DFT results

NbPd (P4/mmm) / r2SCAN meta-GGA / elastic-constant Debye temperature TD 357.5 K